Compound	Case	Theory	Remark	Result
clean Ru(0001) single-crystal surface	ordered monolayer of the carboxylic acid C13H26O2 (R-COOH → RCOO* + ½ H2, R = dodecyl)	r²SCAN+rVV10 on rev-vdW-DF2 geometries	this kind of calculation missed its lab check	packing density with the lowest energy per molecule (out of 3.97, 4.54 and 5.29) 4.54 molecules/nm²
bare Cu2O(111)	ordered monolayer of the thiol C6H6S (R-SH → RS* + H*, R = phenyl, H* on a surface anion)	rev-vdW-DF2	this kind of calculation missed its lab check; a non-stoichiometric surface may be more stable; at one density or more, the molecules pull a cation off the surface, and may etch it; at one density or more, includes a rearrangement of the surface	packing density with the lowest energy per molecule (out of 3.23 and 4.84) 3.23 molecules/nm²
clean α-Al2O3(0001) surface	ordered monolayer of the alcohol C8H18O (R-OH → RO* + H*, R = octyl, H* on a surface anion)	r²SCAN+rVV10 on rev-vdW-DF2 geometries	this kind of calculation missed its lab check; at one density or more, protons moved, so the layer isn't quite the equation's product; at one density or more, a surface atom has sunk, which raises the work function, and another form may be as low	packing density with the lowest energy per molecule (out of 2.56, 3.41 and 5.11) 3.41 molecules/nm²
bare anatase TiO2(101)	ordered monolayer of the sulfonic acid C8H18O3S (R-SO3H → RSO3* + H*, R = octyl, H* on a surface anion)	optB88-vdW on rev-vdW-DF2 geometries	this kind of calculation missed its lab check	packing density with the lowest energy per molecule (out of 2.58, 3.45 and 5.17) 2.58 molecules/nm²
clean Au(111) single-crystal surface	ordered monolayer of the alkyne C20H38 (R-C≡CH → RCC* + ½ H2, R = octadecyl)	rev-vdW-DF2	this kind of calculation missed its lab check; without the herringbone reconstruction	packing density with the lowest energy per molecule (out of 3.92, 4.58 and 5.49) 4.58 molecules/nm²
bare monoclinic HfO2(001)	ordered monolayer of the sulfonic acid C12H26O3S (R-SO3H → RSO3* + H*, R = dodecyl, H* on a surface anion)	BEEF-vdW on rev-vdW-DF2 geometries	this kind of calculation missed its lab check; at one density or more, includes a rearrangement of the surface	packing density with the lowest energy per molecule (out of 2.53 and 3.79) 2.53 molecules/nm²
clean Cu(111) single-crystal surface	ordered monolayer of the phosphonic acid C6H6F9O3P (R-PO(OH)2 → RPO3H* + ½ H2, R = 1H,1H,2H,2H-perfluorohexyl)	BEEF-vdW on rev-vdW-DF2 geometries	this kind of calculation missed its lab check	packing density with the lowest energy per molecule (out of 2.6, 3.04 and 3.64) 3.04 molecules/nm²
bare (100)-oriented TiN surface	ordered monolayer of the carboxylic acid C9H18O2 (R-COOH → RCOO* + ½ H2, R = octyl)	optB88-vdW on rev-vdW-DF2 geometries	this kind of calculation missed its lab check	packing density with the lowest energy per molecule (out of 3.2, 3.74 and 4.48) 4.48 molecules/nm²
bare wurtzite ZnO(10-10)	ordered monolayer of the phosphonic acid C18H39O3P (R-PO(OH)2 → RPO3H* + H*, R = octadecyl, H* on a surface anion)	BEEF-vdW on rev-vdW-DF2 geometries	this kind of calculation missed its lab check; at one density or more, a proton has passed between the heads, so the equation gives their average form; at one density or more, protons moved, so the layer isn't quite the equation's product	packing density with the lowest energy per molecule (out of 2.39, 2.98 and 3.98) 2.39 molecules/nm²
clean Mo(110) single-crystal surface	ordered monolayer of the carboxylic acid C13H23F3O2 (R-COOH → RCOO* + ½ H2, R = 12,12,12-trifluorododecyl)	rev-vdW-DF2	this kind of calculation missed its lab check; at one density or more, a carboxylate has bent over, and binds through its carbon too	packing density with the lowest energy per molecule (out of 3.58, 4.09 and 4.77) 3.58 molecules/nm²
bare (-111) surface of the monoclinic polymorph of ZrO2	ordered monolayer of the alcohol C18H38O (R-OH → RO* + H*, R = octadecyl, H* on a surface anion)	rev-vdW-DF2	this kind of calculation missed its lab check; at one density or more, protons moved, so the layer isn't quite the equation's product	packing density with the lowest energy per molecule (out of 2.25 and 4.51) 2.25 molecules/nm²
clean W(110) single-crystal surface	ordered monolayer of the thiol C11H24OS (R-SH → RS* + ½ H2, R = 11-hydroxyundecyl)	optB88-vdW on rev-vdW-DF2 geometries	this kind of calculation missed its lab check	packing density with the lowest energy per molecule (out of 3.54, 4.04 and 4.72) 3.54 molecules/nm²